Calculated properties

| formula | case | method | remark | result |
|---|---|---|---|---|
| amorphous phase of In-Ga-Zn-O with 2:3:1 cation stoichiometry | O atom (of a hydroxyl; neighbours In at 2.09 Å (which has 6 O), Ga at 2.15 Å (5 O), In at 2.29 Å (6 O); H at 0.978 Å; 0.98 Å from the defect) at interstitial H (charge +1; as a hydroxyl; nearest metals Ga at 2.5 Å, In at 2.6 Å, Ga at 2.7 Å, In at 2.9 Å and Ga at 2.9 Å), broadened by 1 eV, energy scale aligned to the experimental peak of ZnO | r²SCAN with half a core hole | such values missed their lab check; a learned potential made the glass | O K-edge absorption onset at a cross section of 0.25 Mb 533.77 eV; centroid energy of the O K-edge absorption spectrum between 528 and 548 eV 540.08 eV; O K-edge XAS peak position (1st of 2 peaks) 535.2 eV; photon energy of O K-edge absorption peak 2 of 2 540.5 eV |
| bare tetragonal SrTiO3(001), TiO2-ended | ordered monolayer of the amine C10H6F17N (R-NH2 → RNH2*, R = 1H,1H,2H,2H-perfluorodecyl), 1-molecule cell, 3.3 molecules/nm² | rev-vdW-DF2 | not checked against measurements | energy change per molecule on reaction of the gas with the uncoated surface (negative if energy is released) -1.77 eV; reaction energy per unit area relative to the uncoated surface and gas-phase molecules (negative = favorable) -5.8 eV/nm² |
| reaction TaH2Cp2* → TaH2(Cp)* + (Cp)* on N-terminated ε-TaN(10-11) | - | harmonic transition-state theory on optB88-vdW//rev-vdW-DF2 | the same calculation in rev-vdW-DF2 missed its lab check on barriers | log10 of the site-normalized backward rate constant in s⁻¹ at unit coverages, 300 °C -0.7 |
| glassy In₂O₃ | In atom (bonded to 5 O at 2.09 to 2.28 Å), melt-quench model no. 7, without defects | HSE06 on r²SCAN geometries | such values missed their lab check, which had only other elements; a learned potential made the glass | indium-115 quadrupolar coupling C_Q 392 MHz |
| an SnS-type monolayer of SnSiS2 (Si and S above, Sn and S below) | in a form with the polar displacement turned along the zigzag axis, on the polar form's lattice | r²SCAN+rVV10 | not checked against measurements; the gap closes away from the polar form, so it's sensitive to the k-mesh | energy measured from that of the polar phase 881.08 meV per 4-atom cell |
| (111) face of silicon in which each topmost atom carries one CH₃ | N atom (in N2O; bonded to N, and to C of the surface) of reacted N2O (turned into CH3N2O (with CH3 from the slab, on Si)), areal coverage of 0.87 per square nanometer | r²SCAN ΔSCF on r²SCAN+rVV10 geometries | not checked against measurements; other products may be lower; less sure, as electrons probably drifted into a level that the hole pulls down | N 1s BE shift (reference: N attached to N in N₂O vapor) -5.13 eV; screening contribution to the N 1s binding energy shift vs. N bonded to N in gaseous N₂O -4.06 eV |
| α-cristobalite SiO2(101) with 4.9 single silanols per nm² | O atom (in C6H15O6Si; bonded to 2 O) of the adsorbed product of the step O-Si(OEt)3* + O3 → O-Si(OEt)2(OCHMe-OOOH)* (earlier: Si(OEt)4 binds at O-H and loses OEt as EtOH), coverage 0.61 per nm² | r²SCAN+rVV10 | the product may have lower forms | length of the shortest oxygen–oxygen bond 1.41 Å; longest O–O bond 1.47 Å; vertical position with respect to the top non-H surface atom prior to adsorption 2.4 Å |
| thermal ALD of CuAl on Al/Cu-terminated η2-CuAl(001) (axes b < c < a) from Cu(P(CH3)3)(acac), then Al(CH3)3 | doses: 10 Pa for 2 s then 100 Pa for 10 s, with 5 s purges, acac: acetylacetonate | a mean-field microkinetic model on RPBE//rev-vdW-DF2 (worse than guessing on published processes) | this model missed its lab check; growth from the precursor alone may be false; the model has no sink for the precursor's carbon, so any that stays limits growth; saturation is unsure, as dense layers rebuild the surface; no growth of CuAl, with solid Al2O3 favoured; that may be false, as this functional puts deposition too far uphill | net Al growth per cycle at 200 °C 0.00 atoms/nm²; net Cu growth per cycle at 200 °C 0.00 atoms/nm² |
| amorphous In-Ga mixed oxide with a molar In-to-Ga ratio of 2:1 | H atom (of a hydroxyl; nearest O at 0.983 and 1.82 Å; its O has Ga at 1.93 Å (which has 5 O), In at 2.21 Å (6 O), Ga at 2.34 Å (5 O)) at interstitial H (charge +1; as a hydroxyl; nearest metals Ga at 2.4 Å, In at 2.6 Å, Ga at 2.8 Å, Ga at 2.9 Å and In at 3.0 Å) | r2SCAN | such values missed their lab check, which had only other elements; a learned potential made the glass | C_Q(²H) 0.237 MHz; EFG asymmetry parameter η 0.09 |
| gas-phase abstraction process Al(CH₃CH(CH₃)O)(CH₃)₂ + F → Al(CH₃CH(CH₂)O)(CH₃)₂ + HF | - | CCSD(T)//ωB97X-D3(BJ) | - | enthalpy of reaction at 298 K -136.3 kJ mol⁻¹ |
| sinoite (disilicon dinitride oxide) | B_Si center, M_tot = 2 μ_B at q = +1, M_tot = 1 μ_B at q = 0 | r2SCAN | one charge would lose its carrier to a band; this method missed its lab check | (+/0) thermodynamic transition level above the valence band edge -0.18 eV; (+/0) thermodynamic transition level below the conduction band edge 5.81 eV |
| germanium (Ge) | C_Ge–Vac_Ge pair, at the measured lattice, charge -2, spin 1, about Cs symmetry, nucleus: Ge with 4 Ge at 2.46 to 2.52 Å, 4.87 Å from the atom with the most spin, mean of 2 alike | PBEsol on HSE06 geometries | - | atomic spin population (Voronoi partitioning) 0.060 electrons |